Calculated properties

Formula  Symmetry  Method  Result
ordered Hf<sub>0.2</sub>Ti<sub>0.8</sub>N  No. 166  r²SCAN+SOC  DOS near E<sub>F</sub> (about ±0.4 eV) 0.399 states/eV per atom
ordered In<sub>0.8</sub>Al<sub>0.2</sub>P<sub>0.6</sub>As<sub>0.4</sub>  No. 8  MACE-MPA-0 (machine-learned potential)  G<sub>Hill</sub> 27.63 GPa; aggregate Young's modulus Y (VRH) 72.83 GPa